Calculated properties

[r²SCAN] CuFeBr₂I₂ [#5]: volume = 33.9 Å3/atom
[MACE-MPA-0 (machine-learned potential)] PtCu₄In [#187]: lowest Γ-point phonon frequency excluding acoustic modes (imaginary reported as negative) = -69.75 cm⁻¹
[r²SCAN] CoPd2NiSi4 [Pm], -3% biaxial strain in the (001) plane: volume = 12.8 Å3/atom
[WC] SiGa [#119] (remark: doubtful): avg. Fermi velocity v_F = 11.69 10⁵ m/s